Computed values

crystal; space group; system; functional; remark; result
amorphous mixed oxide of indium, gallium and zinc in the atomic proportions 2:1:3; -; O atom (neighbours Zn at 1.94 Å (which has 4 O), Ga at 1.99 Å (5 O), Zn at 2.16 Å (5 O), In at 2.27 Å (6 O)), defect-free, quenched sample 6; LAK ΔSCF on r2SCAN geometries; "not checked against measurements; a learned potential made the glass"; O 1s core-level shift (CLS) from the mean O binding energy in the pristine film -0.65 eV
*Rh(CH2CHCH2)(CO)2 → *Rh(CH2CHCH)(CO)2 + *H on NH*-precovered Rh(111), 6.0 NH* nm⁻²; -; 1.01 nm² cell; r2SCAN+rVV10//rev-vdW-DF2; "the same calculation in rev-vdW-DF2 missed its lab check on clean surfaces' barriers; the layer rearranges into a higher form than its reference, and a lower one may exist; the slab's lower magnetic state isn't used"; "activation barrier relative to the adsorbed reactant 0.92 eV; transition-state energy relative to the gas-phase reactant -1.94 eV; ETS(covered) − ETS(clean), both relative to the gas phase 1.27 eV"
amorphous In-Ga-Zn oxide (In:Ga:Zn = 1:4:1); -; "O atom (neighbours Ga at 1.91 Å (which has 5 O), Zn at 2.12 Å (4 O), In at 2.12 Å (5 O), In at 2.37 Å (6 O); 2.41 Å from the defect) at an O vacancy (charge +2; the missing O was bonded to 2 Ga and 1 Zn; nearest metals Ga at 1.9 Å, Zn at 2.1 Å, Ga at 2.6 Å, Ga at 3.4 Å and Ga at 3.4 Å)"; DFT (r2SCAN); "such values missed their lab check; a learned potential made the glass; includes a lasting rearrangement of the glass"; "¹⁷O quadrupolar coupling constant C_Q 2.57 MHz; EFG asymmetry parameter η 0.46"
amorphous mixed oxide of indium, gallium and zinc in the atomic proportions 1:3:6; -; "Ga atom (bonded to 4 O; 2.40 Å from the defect) at interstitial H (charge -1; as a hydroxyl; nearest metals Zn at 2.4 Å, Ga at 2.4 Å, Zn at 2.5 Å, Zn at 2.6 Å and Ga at 2.6 Å)"; DFT (r2SCAN); "such values missed their lab check; a learned potential made the glass; metals trap two of the electrons, and in HSE06 such forms are almost never as stable as charge +1; includes a lasting rearrangement of the glass"; "C_Q(⁷¹Ga) -13.3 MHz; EFG asymmetry parameter η 0.43"
near-surface outward diffusion of atomic O in the Sc-terminated ScSi(010) slab; -; axes c < a < b, 1.7 O atoms/nm², from its most stable site 2.15 to 4.3 Å deep to that up to 2.15 Å deep; RPBE on rescaled rev-vdW-DF2 geometries; "not checked against measurements; run without spin, though it may be magnetic"; overall activation barrier Ea (not ZPE-corrected) 1.04 eV
CH3CH2C* → CH3CHC* + H* on Al/Cu-terminated θ-CuAl2(101); -; -; harmonic transition-state theory on r2SCAN+rVV10//rev-vdW-DF2; the same calculation in rev-vdW-DF2 missed its lab check on barriers; "log10 of the forward rate constant in s⁻¹ at 200 °C 4.8; log10 of the forward rate constant in s⁻¹ at 300 °C 6.2; log10 of the forward rate constant in s⁻¹ at 400 °C 7.2; log10 of the site-normalized backward rate constant in s⁻¹ at unit coverages, 300 °C 4.7"
the aqueous cleavage of the Si-O bond of SiF-O at a corner of the cube Si8O12, whose other corners bear H (a cluster model of SiO2) by HF with H3O⁺; -; 3 further explicit waters, etchant at 1 mol/L, its parts already together, associative path; LC-ωPBE-D3(BJ)/SMD//B3LYP-D4; this method missed its lab check; "effective activation Gibbs energy at 25 °C (maximum rise above the lowest preceding minimum, reactants included) 77.7 kJ mol⁻¹; log10 of the Eyring rate constant per bond (s⁻¹) at 25 °C and 1 M preassociated etchant -0.8"
cubic Y2O3; Ia-3; Sn(Y), charge 0, spin 1/2, on the Y site with 6 O at a mean 2.28 Å, about S6 symmetry, nucleus: Sn with 6 O at 2.27 to 2.28 Å, part of the defect and with the most spin; DD-PBE0 on HSE06 geometries; "this charge is never the stable one; the isotropic part lacks core polarization"; "a_iso(¹¹⁹Sn) -23651 MHz; anisotropic ¹¹⁹Sn hyperfine coupling constant b (A∥ = a + 2b) -7.97 MHz"
hydroxylated anatase TiO2(001) surface (4.7 terminal OH/nm²); -; "Ti atom (in Cl2HOTi; bonded to O and 2 Cl, and to 2 O of the surface) of the adsorbed product of the step O-TiCl3* + H2O → O-TiCl2(OH)* + HCl (earlier: TiCl4 binds at O-H and loses Cl as HCl), coverage 0.78 per nm²"; r2SCAN ΔSCF on r2SCAN+rVV10 geometries; "its lab check passed, but had no case like this; the real surface's full reconstruction is left out; the product may have lower forms; less sure for a transition metal in a compound"; "XPS chemical shift of Ti 2p3/2 from the substrate component -0.16 eV; initial-state part of BE(Ti 2p3/2) − BE(substrate Ti 2p3/2) -0.48 eV; final-state (screening) contribution to the Ti 2p3/2 binding energy shift from the substrate line 0.32 eV"
Ge; -; In(Ge)–Li(i) center, at the measured lattice, charge 0, C3v symmetry, local vibrational mode: the highest of 2, mainly a stretch of In-Li; DFT (r2SCAN); -; harmonic isotope shift for ⁷Li → ⁶Li substitution at the defect Li site 26.9 cm^-1
W; Pm-3n; P(i), most stable site, P next to 5 W, P taken from PH3 with release of H2; DFT (r2SCAN); not checked against measurements; "heat of solution without zero-point correction 3.99 eV; zero-point-corrected energy of solution ΔE_sol 3.83 eV"
ZnSe; -; Ti(Zn), net spin 1 μB at charge +1 and 2 μB at charge 0; hybrid DFT (HSE06); such barriers missed their lab check, and real ones can be far lower; "classical barrier for electron capture at charge state +1 (configuration-coordinate diagram) 0.46 eV; Marcus electron-capture barrier, q = +1 0.44 eV; classical h⁺ capture barrier (CCD curve crossing, q_initial = 0) 0.98 eV; Marcus activation energy for hole capture by the defect in charge state 0 0.91 eV"
gas-phase proton-transfer reaction WCl3F2 + HF → WCl2F3 + HCl; -; -; transition-state theory with Eckart tunneling on CCSD(T)//ωB97X-D3(BJ); "the same calculation in ωB97M-V missed its lab check on rates; overstated, as the saddle lies below the reactants; strong spin-orbit coupling is left out; its basis overbinds saddles with such heavy atoms, so the barrier is probably too low"; "log10 k at 100 °C (high-pressure limit, k in cm³ molecule⁻¹ s⁻¹) -11.5; log10 k at 200 °C (high-pressure limit, k in cm³ molecule⁻¹ s⁻¹) -11.9; log10 k at 300 °C (high-pressure limit, k in cm³ molecule⁻¹ s⁻¹) -12.1; log10 k at 400 °C (high-pressure limit, k in cm³ molecule⁻¹ s⁻¹) -12.2"
α-Al2O3; -; W(i), net spin 1 μB at charge +1 and 0 μB at charge 0; HISS + one-dimensional multiphonon theory with HSE06 coupling; "other routes probably dominate; depends on where the coupling is taken; such values missed their lab check badly, and real capture can be far faster"; direct multiphonon electron capture cross-section at 300 K, charge state +1 5.1e-18 cm²
SiH3CH3* → SiH2CH3* + H* step on Co/Si-terminated CoSi(100) carrying 3.2 preadsorbed N,N'-dimethylacetamidinate (Me-amd) ligands per nm²; -; 1.56 nm² cell, Me-amd: N,N'-dimethylacetamidinate; r2SCAN+rVV10//rev-vdW-DF2; "the same calculation in rev-vdW-DF2 missed its lab check on clean surfaces' barriers; the layer rearranges into a lower form than its reference; the layer has a lower arrangement that the search missed; the slab's lower magnetic state isn't used"; reverse barrier height, Eb,rev, from products at infinite separation on the surface 0.81 eV
interstitial O near the interface of Al2O3 on GaN(0001); -; 3.8 Å into the amorphous Al2O3 from interface 1, the Ga face, (0001), of GaN against Al2O3, bonded to 2 Al + 1 O at charge 0, bonded to 3 Al at charge -2; hybrid DFT (HSE06); "one site in one model; a metastable level; this method missed its lab check; includes rebonding"; "position of the vertical -1 → -2 level above the top of the valence band of GaN 3.38 eV; ionic relaxation energy in charge state -2 after a vertical transition from charge state -1 2.50 eV; 1D configuration coordinate offset ΔQ, charge states -1/-2 5.5 amu^½ Å"